Simulation summary

Rh4PtAl5 [P4/mmm], (1 1 0) facet, 4.2 Å thick film
functional: DFT-HSE06
calculated band gap: 0.00 eV

half-Heusler YbPdBi, (1 1 0) facet, 7.0 Å thick film
functional: DFT-HSE06
calculated band gap: 0.00 eV

SnGeSi [Imma]
functional: OFR2
calculated band gap: 0.00 eV

ZrOHBr [R3m]
functional: GW (G₀W₀@r2SCAN)
calculated band gap: 4.90 eV

InGaAsSb [P4mm]
functional: HISS
calculated band gap: 0.00 eV

InGeTe3 [P21/m], (0 1 0) facet, 8.5 Å thick film
functional: DFT-r2SCAN
calculated band gap: 0.00 eV

SrNi2Si2 [I4/mmm], (1 0 1) facet, 3.7 Å thick film
functional: HISS
calculated band gap: 0.00 eV

HfTiTaPd [P4mm], (1 1 0) facet, 4.6 Å thick film
functional: r2SCAN+SOC
calculated band gap: 0.00 eV